Ga2B3N3Te2 (P3) / HSE06 with spin-orbit coupling / overall uniaxial spin fraction at the conduction band minimum in HSE06 50 % / offset of the smallest direct gap above the band gap from the HSE06 hybrid functional with spin-orbit interaction 0.01 eV / HSE06 VBM valley splitting 0.000 meV
AuScHCl (Cmc2_1) / HSE06 with spin-orbit coupling / overall uniaxial spin fraction at the conduction band minimum in HSE06 62 % / HSE06 VBM valley splitting 0.000 meV / offset of the smallest direct gap above the band gap from the HSE06 hybrid functional with spin-orbit interaction 0.27 eV
Cd3IBr5 (P31m) / HSE06 with spin-orbit coupling / overall uniaxial spin fraction at the conduction band minimum in HSE06 50 % / offset of the smallest direct gap above the band gap from the HSE06 hybrid functional with spin-orbit interaction 0.18 eV / HSE06 VBM valley splitting 0.000 meV